Simulation summary

When Fe4TlSb12 skutterudite (double counting: fixed, kelvin: 600) is calculated with PBEsol+DMFT at 600 K with a fixed double counting, paramagnetic, the DMFT bandgap E_g in the PM phase is 0.0 eV, the DMFT quasiparticle mass enhancement m*/m_b is 1.8, the linear specific-heat coefficient γ (DMFT, per f.u.) is 163.1 mJ/(mol K²), the maximum persistent local moment μ_loc (one Cartesian component, paramagnetic DMFT) is 0.9 μB and the maximum instantaneous local moment along a single axis (DMFT) is 1.84 μB. We ran PBEsol+DMFT at 600 K with a fixed double counting on trigonal nickel telluride (Ni2Te) (P-3m1) (double counting: fixed, kelvin: 600) and found that its share of the density of states projected onto magnetic ions at the poorer gap edge in dynamical mean-field theory (0 if there is no gap or a wide band sets it) is 0.0 %.